DFT results

## reactant complex of the gas-phase ligand exchange CoCp2 + Al(CH3)3 → Co(CH3)Cp + Al(CH3)2Cp, doublet
ωB97X-D3(BJ) results
Al-C distance (bond that the reaction forms): 2.43 Å
Al-C Mayer bond order (bond that the reaction forms): 0.30

## post-reactive complex for Mo(CH2CHCH2)4 + AlH3 → MoH(CH2CHCH2)3 + AlH2(CH2CHCH2) (ligand exchange, gas phase), singlet
ωB97X-D3(BJ) results
Al-C distance (bond that the reaction forms): 1.98 Å
Al-C Mayer bond order (bond that the reaction forms): 1.06

## intermediate of the gas-phase ligand exchange YCp3 + AlH3 → YHCp2 + AlH2Cp, singlet, with both the old and the new bonds
ωB97X-D3(BJ) results
Al-C distance (bond that the reaction forms): 2.12 Å
Al-C Mayer bond order (bond that the reaction forms): 0.70

## activated complex in the gas-phase protolytic reaction between Al(C2H5)2I and HI that yields Al(C2H5)I2 and C2H6, singlet path
ωB97X-D3(BJ) results
Al-C distance (breaking bond): 2.02 Å
Al-C Mayer bond order (breaking bond): 0.87
H-I distance (breaking bond): 1.74 Å
H-I Mayer bond order (breaking bond): 0.68
Al-I distance (forming bond): 2.82 Å
Al-I Mayer bond order (forming bond): 0.45

## post-reactive complex for Al(C2H5)(CH3)2 + Zn(C2H5)2 → Al(C2H5)2(CH3) + Zn(C2H5)(CH3) (ligand exchange, gas phase), singlet
ωB97X-D3(BJ) results
Al-C distance (bond that the reaction breaks): 2.17 Å
Al-C Mayer bond order (bond that the reaction breaks): 0.51
Zn-C distance (bond that the reaction breaks): 3.71 Å
Zn-C Mayer bond order (bond that the reaction breaks): 0.00
Al-C distance (bond that the reaction forms): 1.97 Å
Al-C Mayer bond order (bond that the reaction forms): 1.06

## the reactant complex of the gas-phase ligand exchange MoH2(EtCp)2 + AlH3 → MoH3(EtCp) + AlH2(EtCp), singlet
ωB97X-D3(BJ) results
Al-C distance (bond that the reaction forms): 3.03 Å
Al-C Mayer bond order (bond that the reaction forms): 0.05

## pre-reaction complex of the gas-phase ligand exchange Pt(CH3)2(CO)2 + AlH3 → PtH(CH3)(CO)2 + AlH2(CH3), singlet
ωB97X-D3(BJ) results
Al-C distance (bond that the reaction forms): 3.18 Å
Al-C Mayer bond order (bond that the reaction forms): 0.07

## the gas-phase ligand exchange Al(CH3)2Cl + SiCl(CH3)3 → Al(CH3)Cl2 + Si(CH3)4
ωB97X-D3(BJ) results
Al-C distance (reacting bond in the first reactant): 1.94 Å
Al-C Mayer bond order (reacting bond in the first reactant): 1.10
Hirshfeld charge on the Al in the first reactant: 0.58 e
Si-Cl distance (reacting bond in the second reactant): 2.08 Å
Si-Cl Mayer bond order (reacting bond in the second reactant): 1.09
Hirshfeld charge on the Si in the second reactant: 0.39 e